Computed values

DFT-PBEsol predicts that Si diffusion along the Σ5 (001) twist grain boundary in fcc Ir (remark: the same calculation in r2SCAN missed its lab check; may depend on the cell's width) has a silicon interstitial or interstitialcy migration barrier in the [310] direction of 2.48 eV and a silicon interstitial or interstitialcy migration barrier in the [-130] direction of 2.48 eV.